{"compound": "SnSeTe", "space_group": "C2/m", "method": "OFR2", "remark": "doubtful: the average over energy may be far from the value at the Fermi level itself, and can even change the other way", "DOS near E_F (about ±0.2 eV) [states/eV per atom]": 0.417}
{"compound": "SrVB4", "space_group": "P6/mmm", "method": "PBEsol+DMFT", "calculated band gap E_g [eV]": 0.00}
{"compound": "PdSr₂BaO₅", "space_group": "Immm", "method": "r2SCAN", "DOS near E_F (about ±0.2 eV) [states/eV per atom]": 0.184}
{"compound": "Cu₃FeC₆N₆", "space_group": "P3̄1m", "system": "at the lattice parameters of FeAg₃C₆N₆", "method": "WC", "net magnetization [μB per atom]": 0.06}
{"compound": "Ir₅Ta₄As₅", "space_group": "I4̄", "method": "MACE-MPA-0+D3(BJ) (machine-learned potential)", "elastic stiffness constant C44 [GPa]": 21.49, "Poisson's ratio (Voigt–Reuss–Hill average)": 0.447, "polycrystalline longitudinal sound velocity [km/s]": 4.151, "aggregate shear-wave velocity V_S [km/s]": 1.286, "Debye characteristic temperature from elastic data [K]": 164.2}
{"compound": "NiMnGe", "space_group": "P6₃/mmc", "method": "PBEsol+SOC", "DOS near E_F (about ±0.2 eV) [states/eV per atom]": 0.666, "largest single-site spin moment (m_max) [Bohr magnetons]": 2.585, "largest magnitude of the atomic orbital moment μ_L [Bohr magnetons]": 0.012}
{"compound": "Ga₂IrZr₅", "space_group": "I4/mmm", "method": "PBEsol", "enthalpy of formation [eV per atom]": -0.48}
{"compound": "BeCd₆S₃Te₄", "space_group": "R3m", "method": "PET-MAD-S 1.6 (machine-learned potential)", "remark": "without LO-TO splitting", "highest phonon wavenumber at q = 0 (without LO–TO splitting) [cm-1]": 458}
{"compound": "KNbS2", "space_group": "P-6m2", "method": "LDA", "CBM effective mass [m₀]": 0.78}
{"compound": "Co₂Nb", "space_group": "P6₃/mmc", "method": "HSE06", "DOS near E_F (about ±0.4 eV) [states/eV per atom]": 0.496, "spin polarisation near the Fermi level [%]": -8.13, "largest single-site spin moment (m_max) [Bohr magnetons]": 2.039}
{"compound": "HgAgPS₂O₂", "space_group": "C2", "method": "SG4", "CBM effective mass [m₀]": 0.33}
{"compound": "CuAgCo₂", "space_group": "Cm", "method": "r2SCAN", "enthalpy of formation [eV per atom]": 0.21}